- (N₂)_i in amorphous In–Ga–Zn–O (In:Ga:Zn = 2:1:2): HSE06 (relaxed in HSE06) (remark: a learned potential made the glass; not checked against measurements; a lower hop is often missed; one hop doesn't show how mobile it is) σ of the lowest single-hop migration energy E_m of N₂ over void-adjacent sites (q = 0) 0.68 eV
- interstitial N₂ molecule in a-InGaO with In:Ga = 2:1: DFT-HSE06 (remark: a learned potential made the glass; not checked against measurements; a lower hop is often missed; one hop doesn't show how mobile it is) σ of the lowest single-hop migration energy E_m of N₂ over void-adjacent sites (q = 0) 0.63 eV